Computed values

When ErAgOS (I-4m2) is calculated with HSE, the net moment is 0.73 μB/atom.

We ran GGA-PBEsol on Te-I (-0.75% uniaxial deformation along [11-20]) and found that its mean transverse strain is 0.202 %.